DFT results

At the r2SCAN level, AuZnGa$_2$ [P2$_1$/m] shows a mean Bader charge (Au) of -1.14 e, a mean Bader charge (Zn) of 0.46 e and a mean Bader charge (Ga) of 0.34 e.
According to r2SCAN, La$_3$BeInS$_7$ [P6$_3$] has a mean Bader charge (La) of 1.95 e, a mean Bader charge (Be) of 1.68 e, a mean Bader charge (In) of 1.37 e and a mean Bader charge (S) of -1.27 e.
At the r2SCAN level, La$_2$MgPt$_4$Sn$_3$ [P$\bar{4}$m2] shows a mean Bader charge (La) of 1.65 e, a mean Bader charge (Mg) of 1.54 e, a mean Bader charge (Pt) of -1.52 e and a mean Bader charge (Sn) of 0.42 e.
According to r2SCAN, BaSrMgGa [F$\bar{4}$3m] has a mean Bader charge (Ba) of 0.96 e, a mean Bader charge (Sr) of 1.22 e, a mean Bader charge (Mg) of -0.57 e and a mean Bader charge (Ga) of -1.61 e.
According to r2SCAN+U, CuFe2O2(PO4)2 [P21/c] has a mean Bader charge (Cu) of 1.41 e, a mean Bader charge (Fe) of 2.04 e, a mean Bader charge (P) of 3.89 e and a mean Bader charge (O) of -1.33 e.
According to r2SCAN, NiPtZn$_2$ [I4/mmm] has a mean Bader charge (Ni) of 0.01 e, a mean Bader charge (Pt) of -0.98 e and a mean Bader charge (Zn) of 0.48 e.
At the r2SCAN level, MgZrIn$_2$ [P4/mmm] shows a mean Bader charge (Mg) of 1.48 e, a mean Bader charge (Zr) of 0.82 e and a mean Bader charge (In) of -1.15 e.
According to r2SCAN+U, Na$_2$V$_3$O$_5$(PO$_4$)$_2$ [Pccn] has a mean Bader charge (Na) of 0.91 e, a mean Bader charge (V) of 2.29 e, a mean Bader charge (P) of 3.89 e and a mean Bader charge (O) of -1.27 e.
At the r2SCAN level, SrPt$_2$Cd$_4$ [P4$_2$/mnm] shows a mean Bader charge (Sr) of 1.45 e, a mean Bader charge (Pt) of -1.18 e and a mean Bader charge (Cd) of 0.23 e.
At the r2SCAN+rVV10 level, C4N4Te [P212121] shows a mean Bader charge (C) of 0.88 e, a mean Bader charge (N) of -1.24 e and a mean Bader charge (Te) of 1.42 e.
At the r2SCAN level, La2Zn2Sn3 [Cmcm] shows a mean Bader charge (La) of 1.39 e, a mean Bader charge (Zn) of -0.16 e and a mean Bader charge (Sn) of -0.82 e.
At the r2SCAN+rVV10 level, C$_{10}$H$_{18}$N$_2$O$_7$ [Pc] shows a mean Bader charge (C) of 0.73 e, a mean Bader charge (H) of 0.21 e, a mean Bader charge (O) of -1.26 e and a mean Bader charge (N) of -1.08 e.